Relaxed structures from a DFT study of the ligand transfer O* + TaF5 → O-TaF4* + F*, which hands F to a top Mg atom (originally bonded to 5 O) on bare MgO(100)

They can include metastable forms and reference structures, such as a clean host or a free molecule. Learned potentials proposed many of the starting structures, and made any amorphous part.

A slab (F5Mg48O48Ta), relaxed in r2SCAN+rVV10 with the first 32 atoms held:
102
Lattice="11.8655 0 0 0 11.8655 0 0 0 20" pbc="T T F"
O 1.464 1.476 6
O 4.431 1.476 6
O 7.397 1.476 6
O 10.364 1.476 6
Mg 2.948 2.96 6.04
Mg 5.915 2.96 6.04
Mg 8.881 2.96 6.04
Mg 11.847 2.96 6.04
O 1.464 4.442 6
O 4.431 4.442 6
O 7.397 4.442 6
O 10.364 4.442 6
Mg 2.948 5.926 6.04
Mg 5.915 5.926 6.04
Mg 8.881 5.926 6.04
Mg 11.847 5.926 6.04
O 1.464 7.408 6
O 4.431 7.408 6
O 7.397 7.408 6
O 10.364 7.408 6
Mg 2.948 8.892 6.04
Mg 5.915 8.892 6.04
Mg 8.881 8.892 6.04
Mg 11.847 8.892 6.04
O 1.464 10.375 6
O 4.431 10.375 6
O 7.397 10.375 6
O 10.364 10.375 6
Mg 2.948 11.859 6.04
Mg 5.915 11.859 6.04
Mg 8.881 11.859 6.04
Mg 11.847 11.859 6.04
Mg 1.465 1.476 8.111
Mg 4.434 1.476 8.138
Mg 7.397 1.476 8.08
Mg 10.36 1.476 8.138
O 2.948 2.961 8.113
O 11.846 2.961 8.114
Mg 1.465 4.446 8.116
Mg 7.397 4.439 8.138
Mg 4.423 4.45 8.116
Mg 10.372 4.45 8.116
O 2.944 5.929 8.111
O 5.912 5.925 8.113
O 8.883 5.925 8.113
O 11.851 5.929 8.111
Mg 1.465 7.409 8.112
Mg 4.428 7.409 8.116
Mg 7.397 7.409 8.112
Mg 10.367 7.409 8.116
O 2.944 8.888 8.111
O 5.912 8.893 8.113
O 8.883 8.892 8.113
O 11.851 8.888 8.11
Mg 1.465 10.372 8.116
Mg 4.423 10.367 8.116
Mg 7.397 10.378 8.139
Mg 10.372 10.367 8.116
O 2.949 11.856 8.113
O 11.847 11.856 8.113
O 5.931 0.01 8.158
O 8.864 0.01 8.158
O 5.931 2.942 8.158
O 8.864 2.942 8.158
O 1.465 1.476 10.228
O 4.425 1.476 10.214
O 10.37 1.476 10.214
Mg 2.931 2.96 10.196
Mg 11.864 2.96 10.196
O 1.465 4.443 10.23
O 7.398 4.448 10.215
O 4.399 4.475 10.215
O 10.396 4.475 10.215
Mg 2.942 5.932 10.196
Mg 5.913 5.943 10.196
Mg 8.882 5.943 10.196
Mg 11.853 5.932 10.196
O 1.465 7.409 10.231
O 4.431 7.409 10.23
O 7.398 7.409 10.228
O 10.364 7.409 10.229
Mg 2.942 8.886 10.197
Mg 5.914 8.875 10.196
Mg 8.882 8.875 10.196
Mg 11.853 8.886 10.196
O 4.399 10.343 10.215
O 10.396 10.342 10.215
O 1.465 10.375 10.229
O 7.397 10.369 10.215
Mg 2.931 11.857 10.196
Mg 11.864 11.857 10.196
Mg 5.812 3.062 10.276
Mg 8.984 3.062 10.277
Mg 5.811 11.755 10.277
Mg 8.984 11.755 10.277
O 7.397 1.476 10.553
F 6.035 0.115 12.386
F 8.759 0.114 12.385
F 6.035 2.837 12.386
F 8.759 2.838 12.385
Ta 7.397 1.476 12.503
F 7.398 1.475 14.383

A slab (F5Mg48O48Ta), relaxed in r2SCAN+rVV10 with the first 32 atoms held:
102
Lattice="11.8655 0 0 0 11.8655 0 0 0 20" pbc="T T F"
O 1.464 1.476 6
O 4.431 1.476 6
O 7.397 1.476 6
O 10.364 1.476 6
Mg 2.948 2.96 6.04
Mg 5.915 2.96 6.04
Mg 8.881 2.96 6.04
Mg 11.847 2.96 6.04
O 1.464 4.442 6
O 4.431 4.442 6
O 7.397 4.442 6
O 10.364 4.442 6
Mg 2.948 5.926 6.04
Mg 5.915 5.926 6.04
Mg 8.881 5.926 6.04
Mg 11.847 5.926 6.04
O 1.464 7.408 6
O 4.431 7.408 6
O 7.397 7.408 6
O 10.364 7.408 6
Mg 2.948 8.892 6.04
Mg 5.915 8.892 6.04
Mg 8.881 8.892 6.04
Mg 11.847 8.892 6.04
O 1.464 10.375 6
O 4.431 10.375 6
O 7.397 10.375 6
O 10.364 10.375 6
Mg 2.948 11.859 6.04
Mg 5.915 11.859 6.04
Mg 8.881 11.859 6.04
Mg 11.847 11.859 6.04
O 5.903 0.004 8.129
Mg 4.421 1.478 8.065
Mg 7.402 1.477 8.117
Mg 10.376 1.473 8.14
O 5.903 2.947 8.131
O 8.868 2.962 8.114
Mg 1.453 4.443 8.132
Mg 4.43 4.449 8.121
Mg 10.365 4.445 8.121
Mg 7.41 4.456 8.106
O 2.954 5.926 8.11
O 5.92 5.927 8.11
O 8.877 5.93 8.107
O 11.84 5.929 8.103
Mg 1.458 7.408 8.11
Mg 4.433 7.408 8.108
Mg 7.403 7.409 8.111
Mg 10.363 7.41 8.11
O 2.956 8.891 8.108
O 5.918 8.893 8.112
O 8.877 8.888 8.107
O 11.84 8.886 8.103
Mg 1.447 10.371 8.127
Mg 4.431 10.368 8.12
Mg 7.412 10.362 8.106
Mg 10.368 10.376 8.125
O 8.868 11.857 8.115
O 2.957 0.015 8.177
O 11.861 0.002 8.15
Mg 1.459 1.476 8.16
O 2.958 2.936 8.181
O 11.86 2.949 8.153
F 4.497 1.459 10.185
O 7.34 1.477 10.246
O 10.322 1.481 10.197
Mg 5.996 3.05 10.192
Mg 8.888 2.964 10.2
O 1.445 4.498 10.187
O 4.478 4.451 10.2
O 7.414 4.46 10.225
O 10.333 4.472 10.21
Mg 5.921 5.947 10.193
Mg 8.887 5.936 10.196
Mg 11.841 5.941 10.195
Mg 2.938 5.959 10.195
O 1.464 7.407 10.218
O 4.431 7.412 10.225
O 7.396 7.41 10.228
O 10.362 7.408 10.223
Mg 2.936 8.857 10.191
Mg 5.921 8.874 10.195
Mg 8.888 8.883 10.196
Mg 11.842 8.878 10.197
O 1.455 10.31 10.178
O 10.333 10.345 10.209
O 4.469 10.379 10.214
O 7.412 10.36 10.225
Mg 5.997 11.773 10.185
Mg 8.893 11.855 10.202
Mg 11.757 3.031 10.312
Mg 2.933 3.155 10.337
Mg 2.911 11.672 10.29
O 1.518 1.464 10.426
Mg 11.766 11.784 10.351
F 0.193 0.126 12.282
F 2.887 0.061 12.274
F 0.137 2.815 12.324
O 2.921 2.796 12.308
Ta 1.643 1.576 12.533
F 1.525 1.399 14.395

A slab (F5Mg48O48Ta), relaxed in r2SCAN+rVV10 with the first 32 atoms held:
102
Lattice="11.8655 0 0 0 11.8655 0 0 0 20" pbc="T T F"
O 1.464 1.476 6
O 4.431 1.476 6
O 7.397 1.476 6
O 10.364 1.476 6
Mg 2.948 2.96 6.04
Mg 5.915 2.96 6.04
Mg 8.881 2.96 6.04
Mg 11.847 2.96 6.04
O 1.464 4.442 6
O 4.431 4.442 6
O 7.397 4.442 6
O 10.364 4.442 6
Mg 2.948 5.926 6.04
Mg 5.915 5.926 6.04
Mg 8.881 5.926 6.04
Mg 11.847 5.926 6.04
O 1.464 7.408 6
O 4.431 7.408 6
O 7.397 7.408 6
O 10.364 7.408 6
Mg 2.948 8.892 6.04
Mg 5.915 8.892 6.04
Mg 8.881 8.892 6.04
Mg 11.847 8.892 6.04
O 1.464 10.375 6
O 4.431 10.375 6
O 7.397 10.375 6
O 10.364 10.375 6
Mg 2.948 11.859 6.04
Mg 5.915 11.859 6.04
Mg 8.881 11.859 6.04
Mg 11.847 11.859 6.04
Mg 1.453 1.475 8.132
Mg 4.43 1.47 8.121
Mg 7.41 1.462 8.106
Mg 10.365 1.473 8.121
O 5.903 2.972 8.131
O 8.868 2.957 8.114
Mg 4.421 4.441 8.065
Mg 7.402 4.442 8.116
Mg 10.376 4.445 8.14
O 5.903 5.915 8.129
O 8.868 5.927 8.115
Mg 1.447 7.412 8.128
Mg 4.431 7.417 8.12
Mg 7.412 7.422 8.106
Mg 10.368 7.409 8.125
O 2.956 8.893 8.108
O 5.918 8.891 8.112
O 8.877 8.896 8.107
O 11.84 8.898 8.103
Mg 1.458 10.376 8.11
Mg 4.433 10.376 8.108
Mg 7.403 10.374 8.111
Mg 10.363 10.375 8.11
O 2.955 11.858 8.11
O 5.92 11.856 8.11
O 8.877 11.853 8.107
O 11.841 11.854 8.103
O 2.958 2.983 8.182
O 11.86 2.969 8.153
Mg 1.459 4.442 8.162
O 2.957 5.903 8.177
O 11.86 5.916 8.15
O 1.445 1.42 10.187
O 10.333 1.446 10.21
O 4.478 1.467 10.2
O 7.414 1.459 10.225
Mg 5.996 2.869 10.192
Mg 8.887 2.955 10.2
O 7.341 4.441 10.245
O 10.322 4.437 10.197
F 4.498 4.461 10.185
Mg 8.892 5.929 10.202
Mg 5.997 6.011 10.185
O 4.468 7.405 10.214
O 7.412 7.424 10.225
O 10.333 7.439 10.208
O 1.455 7.474 10.178
Mg 2.936 8.927 10.191
Mg 5.921 8.91 10.195
Mg 8.887 8.9 10.196
Mg 11.842 8.905 10.197
O 1.464 10.377 10.218
O 4.431 10.372 10.225
O 7.396 10.373 10.228
O 10.362 10.375 10.223
Mg 2.938 11.825 10.195
Mg 5.921 11.837 10.193
Mg 8.887 11.848 10.196
Mg 11.841 11.843 10.195
Mg 2.932 2.763 10.337
Mg 11.757 2.886 10.312
Mg 2.911 6.112 10.29
O 1.519 4.455 10.425
Mg 11.765 5.999 10.351
F 0.136 3.104 12.324
O 2.921 3.123 12.307
F 0.192 5.793 12.281
F 2.888 5.857 12.274
Ta 1.643 4.342 12.532
F 1.524 4.52 14.394
